the reaction CH3N* → CH2N* + H* on Si-terminated HfSi(210) (axes b < c < a) by optB88-vdW//rev-vdW-DF2 (remark: not checked against measurements) → ΔrE for separately adsorbed species 0.60 eV
surface reaction CHC(O)O(ads) + O(ads) → CC(O)O(ads) + OH(ads) on Mo(110) by harmonic transition-state theory on rev-vdW-DF2 (remark: this method missed its lab check on barriers) → common logarithm of the rate constant of the forward reaction in s⁻¹ per site, at 200 °C and unit coverages -1.5, common logarithm of the rate constant of the forward reaction in s⁻¹ per site, at 300 °C and unit coverages 1.0, common logarithm of the rate constant of the forward reaction in s⁻¹ per site, at 400 °C and unit coverages 2.7, common logarithm of the rate constant of the back reaction in s⁻¹ per site, at 300 °C and unit coverages 9.1
TiO2 (anatase, 8 f.u.) with La on 2 of the Ti sites and 2 Li in interstitial positions, minimum-energy configuration among those examined, no residual stress, sp. gr. P-1, anatase parent-cell axes (a ≤ b) by LDA (remark: not checked against measurements; the anatase cell is partly reconstructed) → length of lattice vector a 3.709 Å, b-axis lattice constant 3.821 Å, c-axis length 11.026 Å, cell volume per formula unit 38.30 Å^3, max(abs(α − 90°), abs(β − 90°), abs(γ − 90°)) 11.1 deg
gaseous RuO2F2, name: difluorodioxoruthenium by B2GP-PLYP-D3(BJ)//ωB97X-D3(BJ) (remark: not checked against measurements) → EA_v 2.34 eV, electron affinity E(optimized neutral) − E(optimized anion) 3.02 eV, VDE of the anion 2.96 eV
wurtzite AlN with Zn on 8.33% of the cation sites and Hf on 8.33% of the cation sites, (0001) film at -1% biaxial strain, one quasi-random Al40Zn4Hf4N48 cell by r2SCAN+rVV10 → volume per cation 21.39 Å^3, axial ratio 1.611, mean wurtzite u value 0.3819, mean biaxial stress (tension positive) -4.4 GPa
one Ti atom on suspended graphene with a H-saturated double vacancy, each of its 4 edge atoms bearing one H, at the energy maximum along the penetration reaction coordinate by r2SCAN+rVV10 → distance from the sheet's mid-plane 0.41 Å, atoms-in-molecules (AIM) charge on Ti 1.50 e, Ti magnetic moment (Hirshfeld) 0.43 μB, total magnetic moment 0 μB, nearest-neighbor Ti–C distance 1.99 Å, nearest-neighbor Ti–H distance 2.00 Å
otherwise clean Si(001)-2×1 with one C atom in the nearest top site of the same kind that isn't bonded to the site, reaction SiH3* → SiH2* + H* (decomposition of an adsorbed fragment; the group's H moves to a surface Si atom that is three or more bonds from its site, and its Si atom bonds to a surface Si atom that is bonded to its site) at the two atoms of one dimer (Si-SiH3 and Si-H), 2.36 nm² simulation cell by r2SCAN+rVV10 (remark: not checked against measurements; a bare dimer is flat rather than buckled in some state; other bonds change too; the product isn't quite the equation's) → reaction energy (negative = exothermic) 0.76 eV
Σ57 (227)[1-10] symmetric tilt grain boundary in CsCl-type NiAl by RPBE (remark: not checked against measurements) → work of separation of the interface 2.88 J/m^2
cubic In2O3, C_O–Zn_In, charge +3, C1 symmetry, local vibrational mode: the highest of 3, mainly a stretch of O-C by r2SCAN (remark: its lab check passed, but had no case like this) → harmonic wavenumber 1347 cm-1, harmonic wavenumber ν̃ with the defect's carbon-12 atom replaced by carbon-13 1312 cm-1, ¹⁸O-labelled mode wavenumber in the harmonic approximation (label replacing one ¹⁶O at 1.28 Å from the C of the defect) 1330 cm-1
gaseous WOI2⁻, anion of: diiodooxotungsten by ωB97M-V//ωB97X-D3(BJ) → spin multiplicity of the ground state 2
amorphous InGaZnO4 cooled from the melt at 3 K/ps, Ga atom (bonded to 4 O; 3.60 Å from the defect) at an O vacancy holding one H (charge -1; as H on metal; the missing O was bonded to 1 In and 2 Ga; nearest metals Ga at 1.6 Å, In at 1.6 Å, Ga at 2.2 Å, In at 3.1 Å and Ga at 3.6 Å) by HSE06 on r2SCAN geometries (remark: such values missed their lab check; a learned potential made the glass; metals trap two of the electrons, and in HSE06 such forms are almost never as stable as charge +1) → nuclear quadrupole coupling constant C_Q of ⁷¹Ga 11.2 MHz
antiparallel heterobilayer of PtS2 on HfS2 undergoing interlayer sliding from AbC AcB to AbC BaC, sites labeled bottom to top, uppercase for anions and lowercase for cations, strained to the same lattice parameter by LDA (remark: not checked against measurements; the LDA lacks long-range dispersion) → interlayer binding energy (in AbC AcB stacking) 12.23 meV/Å²
α-cristobalite SiO2 (101) with silanol number αOH = 4.9 nm⁻² (single silanols), O atom (in C2H8AlHfO3; bonded to H, Al and Hf) of the adsorbed product of the step Hf-O-H* + AlMe3 → Hf-O-AlMe2* + CH4 (earlier: HfCl4 binds at O-H and loses Cl as HCl, then H2O replaces the grafted group's Cl with OH, releasing HCl (three times)), adsorbed at a surface density of 0.61 × 10¹⁴ per cm² by r2SCAN+rVV10 (remark: the product may have lower forms) → length of the O–H bond 0.96 Å, length of the O–Al bond 1.91 Å, length of the O–Hf bond 2.07 Å, height z (z = 0 at the top heavy atom of the adsorbate-free surface) 2.6 Å
CH2OH* → CH2* + OH* on Rh(211) by rev-vdW-DF2 (remark: this method missed its lab check) → ETS − EIS, with the adsorbed reactant as initial state 0.85 eV
one Ni atom on free-standing monolayer 1H-MoS2 with Nb in place of one Mo by RPBE on r2SCAN+rVV10 geometries (remark: not checked against measurements; the path crosses beside the opening) → activation energy for penetration of the sheet from the site where it lands 3.54 eV
sapphire (Al2O3), P_Al center, charge -1, spin 1/2, about C3 symmetry, nucleus: Al with 6 O at 1.84 to 1.98 Å, 3.19 Å from the atom with the most spin, mean of 3 alike by DD-PBE0 on HSE06 geometries (remark: the isotropic part lacks core polarization) → isotropic hyperfine parameter a for ²⁷Al 1.17 MHz, ²⁷Al anisotropic hyperfine constant b (A∥ = a + 2b) 0.66 MHz